Calculated properties

compound & space group & system & functional & result \\
\hline
WMoIrAg & Pmm2 & -1.6% uniaxial strain along [100] & DFT (LDA) & unit-cell edge length a 2.694 Å; unit cell dimension b 4.461 Å; c 4.913 Å; crystal density 16.31 g cm⁻³; mean nearest-neighbor separation 2.694 Å; minimum first-shell coordination distance d_min of Mo 2.694 Å \\
InGa5P3As3 & Pm & +2% uniaxial strain along [001] & DFT-PBEsol & unit-cell edge length a 5.552 Å; unit cell dimension b 3.963 Å; c 12.20 Å; crystal density 4.832 g cm⁻³; mean nearest-neighbor separation 2.408 Å; minimum first-shell coordination distance d_min of Ga 2.367 Å \\
CdHgZn3S5 & R3m & - & DFT-PBEsol & unit-cell edge length a 3.910 Å; c 48.67 Å; crystal density 5.177 g cm⁻³; mean nearest-neighbor separation 2.372 Å; minimum first-shell coordination distance d_min of Zn 2.312 Å; maximum first-shell bond length around zinc 2.369 Å \\
Sn3C2Ge & P3m1 & -3.6% biaxial strain in the (0001) plane & DFT-PBEsol & unit-cell edge length a 3.614 Å; c 20.36 Å; crystal density 6.527 g cm⁻³; mean nearest-neighbor separation 2.271 Å; minimum first-shell coordination distance d_min of C 2.179 Å; maximum first-shell bond length around carbon 2.250 Å \\
BST50 & Cm, No. 8 & - & DFT-PBEsol & unit-cell edge length a 5.578 Å; unit cell dimension b 5.569 Å; c 7.874 Å; crystal density 5.657 g cm⁻³; mean nearest-neighbor separation 2.052 Å; angle β between the conventional lattice vectors a and c 90.13 ° \\
GeSi3O8 & Immm, No. 71 & at 8 GPa & DFT-PBEsol & unit-cell edge length a 5.434 Å; unit cell dimension b 5.927 Å; c 5.971 Å; crystal density 4.920 g cm⁻³; mean nearest-neighbor separation 1.769 Å; minimum first-shell coordination distance d_min of O 1.753 Å \\
HfTiNbN3 & P-3m1, No. 164 & +1.5% uniaxial strain along [0001] & DFT-r2SCAN & unit-cell edge length a 3.096 Å; c 15.42 Å; crystal density 9.372 g cm⁻³; mean nearest-neighbor separation 2.182 Å; minimum first-shell coordination distance d_min of N 2.115 Å; maximum first-shell bond length around nitrogen 2.239 Å \\
In4AlGa3P6As2 & Pm, No. 6 & -2.4% biaxial strain in the (001) plane & DFT-PBE & unit-cell edge length a 6.908 Å; unit cell dimension b 3.991 Å; c 13.80 Å; crystal density 4.566 g cm⁻³; mean nearest-neighbor separation 2.448 Å; minimum first-shell coordination distance d_min of Ga 2.377 Å \\
SnSi7C8 & Pm, No. 6 & +1.5% biaxial strain in the (001) plane & DFT-PBE & unit-cell edge length a 5.553 Å; unit cell dimension b 3.199 Å; c 10.32 Å; crystal density 3.726 g cm⁻³; mean nearest-neighbor separation 1.913 Å; minimum first-shell coordination distance d_min of Sn 2.087 Å \\
Cs2BaPbCl6 & P4/mmm, No. 123 & - & DFT-PBE & unit-cell edge length a 5.896 Å; c 11.78 Å; crystal density 3.338 g cm⁻³; mean nearest-neighbor separation 3.133 Å; minimum first-shell coordination distance d_min of Pb 2.838 Å; maximum first-shell bond length around lead 2.948 Å \\
Sb3InO4S2 & Amm2, No. 38 & at 8 GPa & DFT-PBEsol & unit-cell edge length a 5.074 Å; unit cell dimension b 5.076 Å; c 11.28 Å; crystal density 6.952 g cm⁻³; mean nearest-neighbor separation 2.283 Å; mean distance between the S site and its first-shell neighbors 3.187 Å \\
MgSc7 & P-6m2, No. 187 & -1.2% biaxial strain in the (0001) plane & DFT (LDA) & unit-cell edge length a 6.332 Å; c 5.063 Å; crystal density 3.202 g cm⁻³; mean nearest-neighbor separation 3.117 Å; minimum first-shell coordination distance d_min of Mg 3.132 Å; maximum first-shell bond length around magnesium 3.166 Å \\